First-principles data

Within r²SCAN+rVV10, with polar phonons by Feynman's polaron, KScSeS (space group R3m) is found to have a hole large-polaron effective mass of 0.877 m_0. CsPbF3 (space group R3c) was studied in r²SCAN, with polar phonons by Feynman's polaron, where its hole large-polaron effective mass equals 2.111 m_0.